{"compound": "a-SiO2 at a surface coverage of 4.1 OH/nm²", "system": "reaction (O)2GaMe* + H2O → (O)2Ga(OH)* + CH4 (co-reactant's ligand exchange; following O-H* + GaMe3 → O-GaMe2* + CH4 and then O-H* + O-GaMe2* → (O)2GaMe* + CH4; the grafted Ga is bonded to two O of the surface), in-plane supercell area of 1.45 nm²", "method": "r²SCAN+rVV10", "remark": "one patch of a glass that a learned potential made", "E_HOMO (slab, vs. vacuum, after reaction, any gas product removed) [eV]": -8.06, "vacuum-referenced LUMO level of the slab after the step and desorption of any gaseous product [eV]": -2.20, "reaction-induced change in the cell's outward surface dipole, with any gaseous byproduct removed, relative to the surface before the step [e Å]": -0.32}